At the DFT-LDA level, RhNiAl2 (No. 123) (remark: doubtful: the average over energy may be far from the value at the Fermi level itself, and can even change the other way) shows a D(E) averaged from about 0.4 eV below to about 0.4 eV above EF of 0.485 states/eV per atom.

According to r2SCAN meta-GGA, FeMoCo16 (No. 12) has a D(E) averaged from about 0.4 eV below to about 0.4 eV above EF of 0.850 states/eV per atom, a spin polarization ratio near the Fermi energy of -46.23 % and a largest local magnetic moment (spin contribution) of 2.990 μ_B.

According to r2SCAN+SOC, Ta3Cu2 (I4/mmm) has a D(E) averaged from about 0.4 eV below to about 0.4 eV above EF of 0.536 states/eV per atom.

At the SOGGA11 level, the neutral Au vacancy (next to 10 Au and 2 Ti) in TiAu8 (No. 139) (simulation box of 27 atoms) shows a D(E) averaged from about 0.4 eV below to about 0.4 eV above EF of 0.705 states/eV per atom.

According to DFT (PBEsol), Sc6ZrSe8 (No. 139) has a D(E) averaged from about 0.4 eV below to about 0.4 eV above EF of 0.544 states/eV per atom.

At the r2SCAN meta-GGA level, an In substitutional on Mn in AlB2-type MnB2 (substituted fraction x = 1/8) shows a D(E) averaged from about 0.4 eV below to about 0.4 eV above EF of 0.243 states/eV per atom, a spin polarization ratio near the Fermi energy of -20.88 %, a net magnetic moment of the simulation cell (spin only) of 3.29 μ_B and a largest local magnetic moment (spin contribution) of 3.427 μ_B.

According to DFT (PBEsol), the neutral Mn vacancy in RbMnSe2 (No. 119) (simulation box of 36 atoms) has a D(E) averaged from about 0.4 eV below to about 0.4 eV above EF of 0.449 states/eV per atom, a spin polarization ratio near the Fermi energy of 84.46 %, a net magnetic moment of the simulation cell (spin only) of 29 μ_B and a largest local magnetic moment (spin contribution) of 3.848 μ_B.

At the r2SCAN meta-GGA level, Ta3B2 (No. 127) shows a D(E) averaged from about 0.4 eV below to about 0.4 eV above EF of 0.267 states/eV per atom.